Au3PdIn2 (space group P3m1); optB88-vdW (remark: doubtful: it includes the strain energy of another functional's geometry); formation energy per atom -0.03 eV per atom
BaAuN (space group C2/c); r²SCAN (remark: doubtful); formation energy per atom -0.48 eV per atom
NaIn2Br3 (space group Immm); SevenNet-0 (machine-learned potential); formation energy per atom -1.06 eV per atom
In2AgAu3Sn3 (space group P3m1); DFT-LDA (remark: doubtful: it includes the strain energy of another functional's geometry); formation energy per atom -0.19 eV per atom
Ba2CaWO6 (space group C2/m); WC (remark: doubtful: it includes the strain energy of another functional's geometry); formation energy per atom -2.88 eV per atom
Ag3Sn2Sb (space group P4/mmm); DFT-LDA (remark: doubtful: it includes the strain energy of another functional's geometry); formation energy per atom 0.14 eV per atom
Mg4CdZnS6 (space group P2/m); SevenNet-l3i5 (machine-learned potential); formation energy per atom -1.09 eV per atom
Cr3Os (space group Pm-3n); GAM; formation energy per atom 0.21 eV per atom
Rh5Ni3 (space group I-4m2); HSE (remark: doubtful: it includes the strain energy of another functional's geometry); formation energy per atom -0.05 eV per atom
BaAgCuSb2 (space group P4/nmm); MS0; formation energy per atom -0.59 eV per atom
VAl4 (space group I4/m); PET-OMat-S (machine-learned potential); formation energy per atom -0.16 eV per atom
Sb2GaP3 (space group Immm); r²SCAN; formation energy per atom 0.11 eV per atom